DFT results

Within r2SCAN+rVV10, the band of the symmetric C-H stretch of CH3 bonded to C (one mode per cell) at the reacting site before the step O-Ru(EtCp)* + N2H4 → O-Ru(NHNH2)* + EtCpH (earlier: Ru(EtCp)(dmpd) binds at O-H and loses dmpd as Hdmpd; dmpd = 2,4-dimethylpentadienyl) on α-cristobalite SiO2(101) with 4.9 single silanols per nm² (1.6 nm² cell) is found to have an average length of the bonds undergoing the stretching vibration of 1.093 angstrom and a Cartesian force constant of the bonded pair projected onto the bond axis of 29.8 eV/Å².

The band of the N-H stretch of weakly hydrogen-bonded NH bonded to Hf and two Si (one mode per cell) at the reacting site after the step N-H* + Hf(NMe2)4 → N-Hf(NMe2)3* + HNMe2 on amorphous Si3N4 surface terminated with 4.3 NH2 and 4.3 NH groups per nm² (1.2 nm² per periodic cell) was studied in rev-vdW-DF2 (remark: one small patch, and a learned potential made the glass; the product may have lower forms), where its average length of the bonds undergoing the stretching vibration equals 1.039 angstrom.

Within r2SCAN+rVV10, the band of the Ga-O stretch of OH bonded to Ga (the lower in wavenumber of 2 such; one mode per cell) at the reacting site before the step O-GaMe2* + H2O → O-GaMe(OH)* + CH4 (earlier: GaMe3 binds at O-H and loses Me as CH4) on a-InGaZnO4 with 6.9 surface OH sites per nm² (1.2 nm² per periodic cell) (remark: one small patch, and a learned potential made the glass) is found to have an average length of the bonds undergoing the stretching vibration of 1.821 angstrom and a Cartesian force constant of the bonded pair projected onto the bond axis of 16.8 eV/Å².

Within r2SCAN+rVV10, the band of the symmetric N-C stretch of CH3 bonded to N (one mode per cell) at the reacting site after the step SiMe3(NMe2) → SiMe3* + NMe2* on Mo(110), with half a layer of O in threefold hollows (2×1) (1.1 nm² cell) (remark: the product may have lower forms) is found to have an average length of the bonds undergoing the stretching vibration of 1.466 angstrom and a Cartesian force constant of the bonded pair projected onto the bond axis of 17.5 eV/Å².

The band of the O-H stretch of hydrogen-bonded OH bonded to two Hf (the higher in wavenumber of 2 such; one mode per cell) at the reacting site after the step O-H* + MoO2Cl2 → O-MoO2Cl* + HCl on a-HfO2 with 6.7 surface OH sites per nm² (1.2 nm² per periodic cell) was studied in PBEsol (remark: one small patch, and a learned potential made the glass; the product may have lower forms), where its average length of the bonds undergoing the stretching vibration equals 0.990 angstrom.

Within PBEsol, the band of the O-H stretch of weakly hydrogen-bonded OH bonded to two Al (the lower in wavenumber of 2 such; one mode per cell) at the reacting site after the step O-SiMe3* + Al2Me6 → O-Al2Me5* + SiMe4 (earlier: SiMe3(NMe2) binds at O-H and loses NMe2 as HNMe2) on hydroxylated α-Al2O3(0001) surface with 15.3 bridging OH groups per nm² (1.4 nm² per periodic cell) (remark: the product may have lower forms) is found to have an average length of the bonds undergoing the stretching vibration of 0.974 angstrom.

Within rev-vdW-DF2, the band of the antisymmetric Si-H stretch of SiH3 bonded to Si (4 modes per cell) at the reacting site after the step Si2H6(g) → SiH3* + SiH3* (at the two atoms of one dimer (bare Si and bare Si)) on otherwise H-saturated 2×1 Si0.75Ge0.25(001) surface (2.4 nm² per periodic cell) (remark: the product may have lower forms) is found to have an average length of the bonds undergoing the stretching vibration of 1.498 angstrom.

Within r2SCAN+rVV10, the band of the Mo-O stretch of O bonded to Mo and Rh (one mode per cell) at the reacting site after the step MoO2Cl* → MoO2* + Cl* (earlier: MoO2Cl2 dissociates at its bond to Cl) on uncovered (111) face of rhodium (1.0 nm² per periodic cell) (remark: the product may have lower forms) is found to have an average length of the bonds undergoing the stretching vibration of 1.790 angstrom and a Cartesian force constant of the bonded pair projected onto the bond axis of 28.3 eV/Å².

The band of the C-H stretch of CH3 bonded to N (the 3rd highest in wavenumber of 3 such; 2 modes per cell) at the reacting site after the step SiMe3(NMe2) → SiMe3* + NMe2* on bare (100) surface of MgO (1.4 nm² per periodic cell) was studied in HSE06-D3(BJ) (remark: the product may have lower forms), where its average length of the bonds undergoing the stretching vibration equals 1.121 angstrom.

The band of the antisymmetric N-C stretch of CH3 bonded to N (the highest in wavenumber of 3 such; one mode per cell) at the reacting site after the step Hf(NMe2)4 → Hf(NMe2)3* + NMe2* on bare AlN(10-10) (0.9 nm² cell) was studied in rev-vdW-DF2 (remark: the product may have lower forms), where its average length of the bonds undergoing the stretching vibration equals 1.448 angstrom.

Within r2SCAN+rVV10, the band of the symmetric Si-C stretch of CH3 bonded to Ru and Si (one mode per cell) at the reacting site after the step SiHMe3 → SiMe3* + H* on uncovered (0001) face of ruthenium (1.0 nm² per periodic cell) (remark: the product may have lower forms) is found to have an average length of the bonds undergoing the stretching vibration of 1.924 angstrom and a Cartesian force constant of the bonded pair projected onto the bond axis of 9.3 eV/Å².

The band of the O-H stretch of hydrogen-bonded OH bonded to Ti (the higher in wavenumber of 2 such; one mode per cell) on hydroxylated anatase TiO2(001) with 4.7 terminal OH groups per nm² (1.3 nm² per periodic cell) was studied in r2SCAN+rVV10 (remark: the real surface's full reconstruction is left out), where its average length of the bonds undergoing the stretching vibration equals 0.997 angstrom, its Cartesian force constant of the bonded pair projected onto the bond axis equals 32.8 eV/Å² and its H···O H-bond distance equals 1.60 angstrom.

The band of the Co-C stretch of CH bonded to two C and Co (mixed with the motion of the slab's own bonds; one mode per cell) at the reacting site after the step aniline → NHPh* + H* (aniline dissociates at a bond to H) on uncovered (0001) face of cobalt (0.8 nm² per periodic cell) was studied in r2SCAN+rVV10 (remark: the product may have lower forms), where its average length of the bonds undergoing the stretching vibration equals 2.035 angstrom, its Cartesian force constant of the bonded pair projected onto the bond axis equals 5.3 eV/Å² and its share of the assigned vibration in the band equals 20 %.

Within rev-vdW-DF2, the band of the C-C stretch of CH bonded to two C and Hf (mixed with the bend of CH bonded to two C and Hf; C-C stretch of CH3 bonded to C; the highest in wavenumber of 3 such; 2 modes per cell) at the reacting site after the step Si-H* + Hf(MeCp)2Me(OMe) → Si-Hf(MeCp)2(OMe)* + CH4 on H-saturated Si(100)-2×1 (two H per dimer, one on each Si) (1.2 nm² per periodic cell) (remark: the product may have lower forms) is found to have an average length of the bonds undergoing the stretching vibration of 1.419 angstrom.

Within PBEsol, the band of the S-H stretch of weakly hydrogen-bonded SH2 bonded to Zn (the lower in wavenumber of 2 such; one mode per cell) at the reacting site after the step S-H* + MoO2Cl2 → S-MoO2Cl* + HCl on H2S-covered zinc-blende ZnS(110) (one molecule per topmost Zn, degree of dissociation into SH and H equal to 1/3) (1.2 nm² per periodic cell) (remark: the product may have lower forms) is found to have an average length of the bonds undergoing the stretching vibration of 1.397 angstrom.

Within rev-vdW-DF2, the band of the S-H stretch of weakly hydrogen-bonded SH bonded to Ge (one mode per cell) at the reacting site after the step S-H* + MoO2Cl2 → S-MoO2Cl* + HCl on fully passivated Ge(100)-2×1 with one SH on each dimer atom along one side of the row and one H on each along the other (1.3 nm² per periodic cell) (remark: the product may have lower forms) is found to have an average length of the bonds undergoing the stretching vibration of 1.362 angstrom.